Computed values

We ran SevenNet-l3i5 (machine-learned potential) on YTi2S (R3m, rhombohedral) and found that its C44 is 17.42 GPa, its Poisson's ratio (Hill) is 0.361, its aggregate compressional wave velocity V_P is 4.654 km s⁻¹, its polycrystalline shear wave velocity is 2.169 km s⁻¹ and its θ_D from elastic constants is 264.0 K.
We ran DFT (r2SCAN) on SnLi2K2Te4 (Fmm2, orthorhombic) (biaxially strained by +3.6% in the (001) plane) and found that its longest Sn bond length in the first coordination shell is 2.790 angstrom and its out-of-plane strain ε_⊥ for the (001) orientation is -1.067 %.